Q: What does rev-vdW-DF2//r²SCAN+rVV10 give for the reaction Si2H5* → SiH2* + SiH3* (decomposition of an adsorbed fragment; the group's SiH3 moves to a surface Si atom that is two bonds from its site, and its Si atom bonds to a surface Ge atom that is two bonds from its site) at the two atoms of one dimer (Si-Si2H5 and Si-H) on otherwise clean Si0.5Ge0.5(001)-2×1 with its in-plane lattice constant fixed to that of Si (strain −2.0%) (2.36 nm² cell) (remark: not checked against measurements; one random arrangement of the alloy; the reference surface isn't in its lowest form)?
A: The reaction energy for forming the product at the most favourable site found is -0.64 eV.

Task: estimate the HSE06 hybrid DFT result for a Ni_Y center in cubic Y2O3 (charge -2, spin 1/2, on the Y site with 6 O at a mean 2.28 Å, about C1 symmetry, nucleus: Y with 6 O at 2.22 to 2.33 Å, 3.24 Å from the atom with the most spin).
Answer: spin density integrated over the atom's Voronoi cell -0.012 electrons, atomic s spin population ρs (PAW sphere) -0.001 electrons, PAW-sphere p spin population of the atom -0.002 electrons and d-projected spin magnetization within the atom's PAW sphere -0.007 electrons

Q: What does HSE06 ΔSCF on r²SCAN geometries give for an O atom (neighbours Ga at 1.90 Å (which has 5 O), In at 2.01 Å (4 O), In at 2.03 Å (5 O); 2.67 Å from the defect) at an O vacancy (charge 0; the missing O was bonded to 4 In; nearest metals In at 1.9 Å, In at 2.3 Å, In at 2.6 Å, In at 2.6 Å and In at 2.8 Å) in amorphous InGaZnO_x (In/Ga/Zn molar ratio 3/1/1) (remark: not checked against measurements; a learned potential made the glass; it may ionize in a larger cell)?
A: The O 1s BE shift vs. mean O BE of the defect-free film is -0.13 eV.

Task: estimate the HSE06 ΔSCF on r²SCAN+rVV10 geometries result for an O atom (in C4H11O3Si; bonded to C and Si; accepting an H bond from O) of the adsorbed product of the step O-Si(OEt)3* + H2O → O-Si(OH)(OEt)2* + EtOH (earlier: Si(OEt)4 binds at O-H and loses OEt as EtOH) on amorphous InGaZnO4 surface with OH at an areal density of 6.9 nm⁻² (coverage 0.86 per nm²) (remark: its lab check passed, but had no case like this; one small patch, and a learned potential made the glass; the surface is metastable, as it has a lower form; the product may have lower forms).
Answer: EB(O 1s) (adsorbate-free surface E_vac = 0, calibrated to one experimental line) 536.75 eV and EB(O 1s) − EB(substrate O 1s) 2.21 eV

Q: What does optB88-vdW//rev-vdW-DF2 give for the elementary step CH3CH2I* → CH3CHI* + H* on I-covered Ru(0001) with 4.9 preadsorbed I atoms per nm² (1.02 nm² cell) (remark: the same calculation in rev-vdW-DF2 missed its lab check on clean surfaces' barriers; any barrier to entering the layer is left out)?
A: The transition-state energy relative to the gas-phase reactant is 0.39 eV.

Task: estimate the r²SCAN-D4//ωB97X-D3(BJ) result for the bimolecular oxidative-addition reaction between RhH(CO)3(g) and PH3(g) producing RhH2(PH2)(CO)3(g) (remark: the same calculation in ωB97M-V missed its lab check on activation energies).
Answer: H(TS) − H(separated reactants) at 298 K on the singlet (S = 0) surface -11.3 kJ mol⁻¹

Q: What does HSE06 hybrid DFT give for a F_O center in zircon (ZrSiO4) (charge 0, spin 1/2, about Cs symmetry, nucleus: Zr with 7 O at 2.12 to 2.34 Å, with the most spin) (remark: hardly checked against measurements for such a metal; this charge is never the stable one; the orbital term is left out, and may be large; the isotropic part lacks core polarization)?
A: The axial hyperfine parameter b of ⁹¹Zr (defined by A∥ = a + 2b) is 23.1 MHz.

Q: What does PBEsol on HSE06 geometries give for a Tc_Ge center in rutile GeO2 (charge +1, spin 1, about C2h symmetry) (remark: the ground state is unsure)?
A: The net spin magnetization summed over all Ge sites is 0.08 electrons, the net spin magnetization summed over all O sites is 0.50 electrons and the net spin magnetization summed over all Tc sites is 1.43 electrons.

Task: estimate the DFT (PBEsol) result for Al- and Ta-codoped o-Hf0.5Zr0.5O2 (Pca2₁), Al at 6.25% and Ta at 6.25% of the cation sublattice ((001) film at -2% biaxial strain, one quasi-random Hf14Zr14Al2Ta2O64 cell, lowest unconstrained path found for polarization reversal in 32 formula units) (remark: not checked against measurements; the path passes a structure below both polar states).
Answer: barrier height for polarization switching 34.5 meV per formula unit

Task: estimate the G0W0@ωB97X-D3(BJ)//ωB97X-D3(BJ) result for gaseous SnMe(NH2)3 (name: triamido(methyl)tin) (remark: not checked against measurements).
Answer: binding energy of occupied level 8 counted down from the HOMO, degenerate levels counted once 16.0 eV, binding energy of occupied level 9 counted down from the HOMO, degenerate levels counted once 16.4 eV, binding energy of occupied level 10 counted down from the HOMO, degenerate levels counted once 22.4 eV and binding energy of occupied level 11 counted down from the HOMO, degenerate levels counted once 25.9 eV

Task: estimate the RPBE on r²SCAN geometries result for vanadium impurity atoms dissolved in HfB2 (P6/mmm, No. 191) (rich limits set by the pure elements or spontaneous vacancies, ignoring other compounds) (remark: the same calculation in r2SCAN missed its lab check; may not be converged with the cell's size; this route is in doubt).
Answer: activation energy for Hf-vacancy-mediated diffusion at equilibrium under Hf-rich conditions, referenced to the most stable site 9.80 eV and activation energy for Hf-vacancy-mediated diffusion at equilibrium under B-rich conditions, referenced to the most stable site 6.86 eV

Q: What does RPBE//rev-vdW-DF2 give for Al(C2H5)3* → Al(C2H5)2* + C2H5* over Al3Sc(111) terminated by Al and Sc, Cl precoverage 6.9 nm⁻² (1.16 nm² cell) (remark: the layer rearranges into a higher form than its reference, and a lower one may exist; the reactant is unbound in this method, so this means little)?
A: The transition-state energy relative to the adsorbed reactant is 1.50 eV.

Task: estimate the r2SCAN meta-GGA result for a free-standing (100) slab, 0.72 nm thick, of AlNb3 (Pm-3n, No. 223) (5 atomic layers, both faces Al/Nb-terminated, 300 K, current along the more conductive in-plane <100> axis) (remark: not checked against measurements; magnetic here, unlike the bulk, perhaps spuriously; functionals differ widely on its moments).
Answer: width-normalised ballistic conductance for a chemical potential shift of -0.2 eV 6.95 G₀/nm, width-normalised ballistic conductance for a chemical potential shift of -0.1 eV 6.87 G₀/nm, width-normalised ballistic conductance for a chemical potential shift of +0.1 eV 3.65 G₀/nm and width-normalised ballistic conductance for a chemical potential shift of +0.2 eV 3.07 G₀/nm

Q: What does HSE06 on r²SCAN geometries give for an O atom (bonded to 2 Ga and 1 Zn at 1.86 to 1.96 Å) (the higher in coupling of 2 such) in amorphous GaZnO_x (Ga/Zn = 1/2) (defect-free, quenched sample 5) (remark: such values missed their lab check; a learned potential made the glass; the sign means little, as η is near 1)?
A: The ¹⁷O NMR quadrupolar coupling parameter C_Q is 5.44 MHz.

Task: estimate the r2SCAN meta-GGA result for an Al_Ge-C_Ge pair in Ge (at the measured lattice, charge -1, C3v symmetry, local vibrational mode: the 3rd highest of 4, 2-fold degenerate) (remark: less sure, as it changed much with one k-point).
Answer: mode frequency (harmonic) 337 cm-1

Q: What does RPBE//rev-vdW-DF2 give for the surface reaction CHCHCHCHC* → CCHCHCHC* + H* over θ-CuAl2(101) (Al/Cu termination) (remark: the surface itself rearranges)?
A: The transition-state energy relative to the adsorbed reactant is 1.14 eV.